Calculated properties

Formula; Space group; Case; Theory; Remark; WF [eV]
CoNiAl2; -; (110) film, about 8 Å thick, with Fe for the outermost Al; GGA-PBEsol; -; 4.9
NZr₂; P4₂/mnm, no. 136; (0 0 1) surface, 4.9 Å film; vdW-DF-cx; -; 3.5
Cd₃Nb; -; (111)-oriented slab, about 12 Å thick, with Pb for the outermost Cd; GGA-PBEsol; -; 4.0
GeSb₂Se₂Te₂; -; tellurium-site phosphorus (P_{Te}) (3-fold site) in a sheet, 1 in 8; GGA-PBEsol; doubtful; 5.1
SSeTi; -; neutral antisite sulfur on the selenium sublattice (S_{Se}) in a sheet, 36-atom cell; GGA-PBEsol; -; 5.5
FeCo2Si6; P-3m1; (10-10) surface, 6.5 Å film; GGA-PBE; doubtful; 4.5
Pd₃Pt₂; C2/m, no. 12; (1 0 0) surface, 8.1 Å film; GGA-PBE; -; 5.2
InN₂Y; P4/mmm, no. 123; (1 1 0) surface, 4.8 Å film; PW91; -; 3.6